RPBE on rescaled r²SCAN geometries gives brittle cleavage along a (111) sheet of Zn solutes occupying Cu lattice sites in copper (Cu) [No. 225] (1 Zn per 4 primitive in-plane unit cells (planar density 4.52 × 10¹⁴ cm⁻²), electrically neutral cell, fracture plane between layers initially 2.06 Å apart) (remark: the same calculation in r2SCAN missed its lab check) a change in relaxed work of separation per Zn atom (bulk-to-surface segregation energy, negative if embrittling) of -0.22 eV and a change in relaxed work of separation ΔW_sep/W_sep,0 relative to the pure crystal of -6.8 %.